Computed values

interstitial hydrogen near the interfaces of SiO2 on the polar basal faces of 4H-SiC, 1.2 Å into the amorphous SiO2 from interface 1, the Si face, (0001), of 4H-SiC against SiO2, bonded to 1 C at charge +2, bonded to 1 Si at charge -1; HSE06 (remark: one site in one model); net spin magnetic moment in charge state +1 0.00 μ_B; shortest interatomic distance from the H atom to a bonded neighbour, C, charge state +1 1.098 Å; IAO atomic charge of H for the defect in charge state +1 0.19 e
wurtzite-type Al0.75Sc0.25N with indium substituted on 16.7% of the cation sites, 0 GPa, Al28Sc12In8N48 quasirandom supercell, single configuration; r2SCAN+rVV10; average effective coordination number of N 3.7; mean bond length of nitrogen atoms 1.962 Å
wurtzite-type ZnO(10-10), clean surface, reaction Zn(CH3COO)* + CH3COOH(g) → Zn(CH3COO)2* + H* (on O) at a top Zn atom (originally bonded to 3 O), in-plane supercell area: 1.34 nm2; RPBE//r2SCAN+rVV10 (remark: not checked against measurements; a state may be metastable); ΔE_rxn for the ligand-uptake step -0.64 eV
reaction NH* + O* → OH* + N* on Si-terminated MnP-type RhSi(011) (axes b < a < c); r2SCAN+rVV10//rev-vdW-DF2 (remark: the same calculation in rev-vdW-DF2 missed its lab check; a lower minimum lies just before the saddle; the top lies below the separated reactants or products); Ea relative to separately adsorbed reactants -0.01 eV
amorphous phase of In-Ga-Zn-O with 5:1:6 cation stoichiometry, Ga atom (neighbours O at 1.81, 1.84 and 1.85 Å; nearest metal In at 2.83 Å; 1.6 Å from the defect) at an O vacancy (charge +1; the missing O was bonded to 2 In and 1 Ga; nearest metals Ga at 1.6 Å, In at 2.0 Å, Zn at 3.2 Å, Zn at 3.3 Å and In at 3.3 Å); HSE06 on r2SCAN geometries (remark: not checked against measurements; a learned potential made the glass; this method's Ga and In couplings were 30 to 70% too small in two measured radicals; the isotropic part lacks core polarization; this form is never the stable one in HSE06); isotropic hyperfine coupling a_iso of gallium-69 678 MHz; principal hyperfine parameter Aii(⁶⁹Ga), smallest by absolute value 616 MHz; intermediate-magnitude principal value of the ⁶⁹Ga hyperfine tensor 620 MHz; principal ⁶⁹Ga hyperfine coupling constant of largest magnitude 797 MHz
α-quartz SiO2 (P3221), interstitial Au, in its lowest form at each charge; r²SCAN (remark: a doubtful state; not checked against measurements); lowest principal value of the elastic dipole tensor for q = -1, EF = E_VBM (positive = expansive) 1.8 eV; middle principal elastic dipole moment at charge -1, Fermi level at VBM (sign convention: positive expands the crystal) 13.5 eV; largest principal value of the elastic dipole tensor in charge state -1 with the Fermi level at the VBM (positive for lattice expansion) 15.8 eV
rutile germanium oxide (No. 136), Mo incorporated on the Ge sublattice; r²SCAN; Bader charge of the Mo atom in charge state +2 2.95 e; Bader charge of the Mo atom in charge state +1 2.68 e; Bader charge of the Mo atom in charge state 0 2.38 e
reaction AlCl(NH2)2⁺(g) → AlCl(NH2)⁺(g) + NH2(g); ωB97M-V//ωB97X-D3(BJ) (remark: not checked against measurements); reaction energy for dissociation at 0 K 2.37 eV
the aqueous cleavage of the Ti-N bond of Ti(OH)3-NHTi(OH)3 (a cluster model of the oxidised surface of a nitride of Ti) by acetic acid, 3 further explicit waters, etchant at 1 mol/L, a path on which the metal first binds the new group; PBE0-D3(BJ)/SMD//B3LYP-D4 (remark: this method missed its lab check; a lower path may exist; the metal has fewer neighbors than in many solids, so may react far more easily than its film; the metal may hold too few waters; ωB97M-V's barriers on metals are below measured ones; forms with a further bridge, which can be much lower, were left out); Gibbs free energy of activation ΔG‡ at 25 °C for the greatest climb from the reactants or any previously reached minimum 20.2 kJ mol⁻¹; log10 of the Eyring rate constant per bond (s⁻¹) at 25 °C and 1 M etchant 9.2
adsorbate-free W(110), C atom (bonded to 3 H and O) of intact adsorbed MeOH, coverage = 0.88/nm2; r2SCAN ΔSCF on r2SCAN+rVV10 geometries (remark: not checked against measurements); core-level C 1s binding-energy shift (relative to C bonded to 3 H and O in gaseous MeOH, after adding the adsorbate-free surface's work function) -1.01 eV; initial-state part of the C 1s shift (relative to C bonded to 3 H and O in gaseous MeOH, after adding the adsorbate-free surface's work function) 1.69 eV; final-state (screening) part of the C 1s shift (relative to C bonded to 3 H and O in gaseous MeOH, after adding the adsorbate-free surface's work function) -2.70 eV
amorphous Ta2O5 surface with a coverage of 4.7 OH/nm², etch step *Ta + *OH + HF(g) → *Ta-F + H2O(g) (HF turning OH into H2O), at a site with one Ta that starts bonded to O at 1.88, O at 1.93, O at 1.98, O at 2.01, O at 2.02 and O at 2.14 Å, 1.27 nm² cell; r2SCAN+rVV10 (remark: one patch of a glass that a learned potential made; the surface is metastable, as it has a lower form); outward dipole difference per cell, μ_final − μ_initial, between the surfaces after and before the step, with any gaseous product desorbed -0.22 e Å
interstitial Al in a-SiCN:H with 39 at.% H, averaged over cells with only the lowest-energy site of each counted; PBEsol on r2SCAN geometries (remark: not checked against measurements; the glass is a bond-switching model; inside a band); (+/3+) defect level above the top of the valence band -0.27 eV